DFT results

beta-Ga2O3 in C2/m, Li on Ga's site next to Zr on Ga's site, charge +1, spin 1, on the Ga site with 4 O at a mean 1.84 Å and the Ga site with 6 O at a mean 2.00 Å, about C1 symmetry, nucleus: Ga with 6 O at 1.92 to 2.09 Å, 2.02 Å from the atom with the most spin by HSE06 -> quadrupole coupling eQVzz/h of ⁶⁹Ga 13.0 MHz, field-gradient asymmetry η 0.44, net spin on the atom (in its Voronoi cell) -0.007 electrons, net s spin on the atom (in its PAW sphere) -0.004 electrons, net p spin on the atom (in its PAW sphere) -0.007 electrons
GaN, Rh in an interstitial position (Rh(i)), charge 0, spin 1/2, about C1 symmetry, nucleus: Ga with 4 N at 1.85 to 1.95 Å, 3.52 Å from the atom with the most spin by PBEsol on HSE06 geometries -> quadrupole coupling eQVzz/h of ⁶⁹Ga -15.6 MHz, net spin on the atom (in its Voronoi cell) 0.015 electrons